Computed values

With r2SCAN, we obtain for K3VO4 in I-42m a B0 of 38 GPa.